Calculated properties

TASK gives Cu4CoSi2S7 (C2) (remark: not the ground state) a hole mass (harmonic mean over directions) of 1.608 m_e and a largest spin moment on one atom of 2.425 μB.

revPBE0 gives BaAg2SiO3Se (Cmm2) (+2% biaxial strain parallel to (100), zero out-of-plane strain) a theoretical smallest direct gap of 2.306 eV.

HSE06 predicts that AgIrCu2Al2 (Fmm2) has a density of states within about 0.2 eV of the Fermi level of 0.230 states/eV per atom.

PBEsol gives Cu3AuAg2Zn8 (Pm) (at 10 gigapascals) (remark: doubtful: the cell's symmetry or starting geometry may have kept it from a lower structure) a volume of 13 Å³/atom.

MACE-MPA-0 (machine-learned potential) predicts that CsSrP (P4/nmm) has a formation energy of -0.7 eV/atom.

optB88-vdW gives Nb4Al (Fmmm) (ε_[001] = +1.5%, uniaxial) a theoretical band gap of 0.0 eV.

HSE12s gives Yb4SiSe3 (P2/c) (remark: doubtful) a density of states within about 0.4 eV of the Fermi level of 0.434 states/eV per atom.

BEEF-vdW gives In2CuGeO5 (P3m1) (lattice fixed to that of Sc2CuGeO5) (remark: doubtful: the cells may be in different spin or electronic states, so their differences needn't come from the stated change) a density of states within about 0.2 eV of the Fermi level of 0.403 states/eV per atom.